Crystal	Symmetry	System	Theory	Remark	E_surf [J m-2]
Au2SnSb2	R-3m	(0001) surface, 8.0 Å film	MS-B86bl	doubtful: it includes the strain energy of another functional's geometry	0.6
tetragonal CeOBiS2	No. 129	(1 0 0) surface, thickness t = 6.0 Å	PET-OMat-S (machine-learned potential)	-	0.6
Fe5CoPt4	Pmmm	(110) surface, 8.6 Å film	PET-OMat-S (machine-learned potential)	-	1.8
tetragonal FeMnYGe2	No. 119	(1 0 0) surface, thickness t = 5.8 Å	r2SCAN+rVV10	doubtful: it includes the strain energy of another functional's geometry	1.8
rhombohedral Y4N3	No. 166	(11-20) surface, thickness t = 8.6 Å	r2SCAN	-	1.9
CeCoC2	Cc	(010) surface, 10.4 Å film	SevenNet-0 (machine-learned potential)	-	1.3
orthorhombic Pt3La3P2	No. 63	(0 1 0) surface, thickness t = 11.0 Å	r2SCAN	-	1.0
monoclinic ordered In0.8Al0.2P0.8Sb0.2	No. 8	(11-20) surface, thickness t = 6.3 Å	MACE-MPA-0 (machine-learned potential)	-	0.5